DFT results

PBEsol on r²SCAN geometries predicts that dissolved Rh in Nb2N (P-31m) (rich limits set by the pure elements or spontaneous vacancies, ignoring other compounds) (remark: the same calculation in r2SCAN missed its lab check) has an equilibrium E_a for Nb-vacancy-assisted diffusion from the ground-state site, Nb-rich of 5.72 eV and an activation energy for Nb-vacancy-mediated diffusion at equilibrium under N-rich conditions, referenced to the most stable site of 4.11 eV.